Calculated properties

Calculations on SrMg (#51) with HSE06 yield a density of states within about 0.4 eV of the Fermi energy of 0.767 states/eV per atom and a highest Γ-point phonon frequency of the simulation cell of 165.4 cm⁻¹. Calculations on Fe3AlGe2 (#65) with HISS yield a density of states within about 0.4 eV of the Fermi energy of 0.307 states/eV per atom, a spin polarisation near the Fermi level of -1.90 % and a maximum local spin moment of 2.836 Bohr magnetons. Calculations on Ca2RuRhN2 (#47) with PBEsol yield a density of states within about 0.4 eV of the Fermi energy of 0.470 states/eV per atom and a highest Γ-point phonon frequency of the simulation cell of 849.8 cm⁻¹. Calculations on TaNb2Au6Ga3 (#65) with PBEsol yield a density of states within about 0.4 eV of the Fermi energy of 0.512 states/eV per atom, a highest Γ-point phonon frequency of the simulation cell of 199.2 cm⁻¹ and an alloy formation enthalpy from the P4/mmm parent compounds NbAu2Ga and TaAu2Ga of -0.923 meV per atom. Calculations on In5Ga2P3Bi4 (#160) with HSE06 yield a density of states within about 0.4 eV of the Fermi energy of 0.116 states/eV per atom. Calculations on LaMo2C2 (I4/mmm) with TM yield a density of states within about 0.4 eV of the Fermi energy of 0.512 states/eV per atom. Calculations on Ga4PN3 (#221) with r²SCAN+SOC yield a density of states within about 0.4 eV of the Fermi energy of 0.276 states/eV per atom. Calculations on CsCl-type VRu with AM05 yield a density of states within about 0.4 eV of the Fermi energy of 1.665 states/eV per atom. Calculations on WVSi4 (#129) with r2SCAN yield a density of states within about 0.4 eV of the Fermi energy of 0.283 states/eV per atom. Calculations on ScSe (#194) with PBEsol yield a density of states within about 0.4 eV of the Fermi energy of 0.687 states/eV per atom and a highest Γ-point phonon frequency of the simulation cell of 270.3 cm⁻¹. With HSE06, we obtain for ScRhCoCd (Imm2) a density of states within about 0.4 eV of the Fermi energy of 0.547 states/eV per atom, a spin polarisation near the Fermi level of -24.82 % and a maximum local spin moment of 1.869 Bohr magnetons. Calculations on ScNi3B2 (#191) with r²SCAN+rVV10 yield a density of states within about 0.4 eV of the Fermi energy of 0.533 states/eV per atom. Calculations on Sr4ZnAu (#123) with WC yield a density of states within about 0.4 eV of the Fermi energy of 1.127 states/eV per atom. With r2SCAN, we obtain for Sn4Ge7Si (#156) (-3% (0001) biaxial strain) a density of states within about 0.4 eV of the Fermi energy of 0.168 states/eV per atom and an average in-plane normal stress (+ tensile, − compressive) of -4.347 GPa. With HSE06, we obtain for LaPdIn2 (#63) a density of states within about 0.4 eV of the Fermi energy of 0.480 states/eV per atom and a highest Γ-point phonon frequency of the simulation cell of 153.3 cm⁻¹. With PBEsol, we obtain for Mg6La4CdAg (#42) a density of states within about 0.4 eV of the Fermi energy of 0.824 states/eV per atom, a Voigt–Reuss–Hill shear modulus of 21.96 GPa, a Hill Young's modulus EH of 55.72 GPa, a Poisson's ratio (Voigt–Reuss–Hill average) of 0.269, a longitudinal sound velocity vl (polycrystalline) of 3.776 km s⁻¹ and a vt (polycrystal) of 2.124 km s⁻¹. With WC, we obtain for MgCdPd3Si (#160) a density of states within about 0.4 eV of the Fermi energy of 0.274 states/eV per atom. With r2SCAN, we obtain for Cr4AlInB4 (C2/m) a density of states within about 0.4 eV of the Fermi energy of 0.623 states/eV per atom, a highest Γ-point phonon frequency of the simulation cell of 895.7 cm⁻¹ and an alloy formation enthalpy from the Cmmm parent compounds Cr2AlB2 and Cr2InB2 of 36.97 meV per atom. With SCAN, we obtain for CdGeAs2 (#5) a density of states within about 0.4 eV of the Fermi energy of 0.187 states/eV per atom. Calculations on Nb5Zn (#65) with PBEsol yield a density of states within about 0.4 eV of the Fermi energy of 0.961 states/eV per atom, a Voigt–Reuss–Hill shear modulus of 54.20 GPa, a Hill Young's modulus EH of 147.3 GPa, a highest Γ-point phonon frequency of the simulation cell of 236.2 cm⁻¹, a Poisson's ratio (Voigt–Reuss–Hill average) of 0.359 and a longitudinal sound velocity vl (polycrystalline) of 5.330 km s⁻¹. Calculations on Pt8AgAu (#10) with HSE06 yield a density of states within about 0.4 eV of the Fermi energy of 0.879 states/eV per atom and a highest Γ-point phonon frequency of the simulation cell of 211.8 cm⁻¹. With PBEsol, we obtain for InGa4AlNSb5 (Cm) a density of states within about 0.4 eV of the Fermi energy of 0.163 states/eV per atom. Calculations on Hf2Zr2VMoNi2 (#107) with PBEsol yield a density of states within about 0.4 eV of the Fermi energy of 1.055 states/eV per atom, a spin polarisation near the Fermi level of -3.97 %, a Voigt–Reuss–Hill shear modulus of 49.66 GPa, a Hill Young's modulus EH of 133.8 GPa, a highest Γ-point phonon frequency of the simulation cell of 218.1 cm⁻¹ and a maximum local spin moment of 0.477 Bohr magnetons. With r2SCAN, we obtain for Ti3AlN (#127) a density of states within about 0.4 eV of the Fermi energy of 0.790 states/eV per atom. With PBEsol, we obtain for Zr8Co2NiPd (#89) a density of states within about 0.4 eV of the Fermi energy of 1.198 states/eV per atom, a Voigt–Reuss–Hill shear modulus of 25.74 GPa, a Hill Young's modulus EH of 72.52 GPa, a highest Γ-point phonon frequency of the simulation cell of 221.3 cm⁻¹, an alloy formation enthalpy from the I422 parent compounds Zr4CoNi and Zr4CoPd of -3.665 meV per atom and a Poisson's ratio (Voigt–Reuss–Hill average) of 0.408. With r²SCAN+D3(BJ)-ATM, we obtain for Ca2ScAg3 (#123) a density of states within about 0.4 eV of the Fermi energy of 0.673 states/eV per atom. With r2SCAN, we obtain for Zr6Cr3CuIr2 (#65) a density of states within about 0.4 eV of the Fermi energy of 0.693 states/eV per atom, a spin polarisation near the Fermi level of -40.18 % and a maximum local spin moment of 2.454 Bohr magnetons. With r2SCAN, we obtain for Au3Li (#69) a density of states within about 0.4 eV of the Fermi energy of 0.229 states/eV per atom and a highest Γ-point phonon frequency of the simulation cell of 289.9 cm⁻¹. Calculations on AlIn3NP2As (Pm) with r2SCAN yield a density of states within about 0.4 eV of the Fermi energy of 0.057 states/eV per atom, a highest Γ-point phonon frequency of the simulation cell of 470.4 cm⁻¹ and an alloy formation enthalpy from the Pm parent compounds Al4NP2As and In4NP2As of 66.87 meV per atom. With r²SCAN+SOC, we obtain for TiVPd8 (#83) a density of states within about 0.4 eV of the Fermi energy of 0.842 states/eV per atom, a maximum local spin moment of 1.913 Bohr magnetons and a largest magnitude of the atomic orbital moment μL of 0.005 Bohr magnetons. Calculations on Pt3RhCu2Al6 (#107) with N12 yield a density of states within about 0.4 eV of the Fermi energy of 0.342 states/eV per atom. Calculations on Pt3Tl (#221) with r2SCAN yield a density of states within about 0.4 eV of the Fermi energy of 0.708 states/eV per atom and a highest Γ-point phonon frequency of the simulation cell of 166.1 cm⁻¹.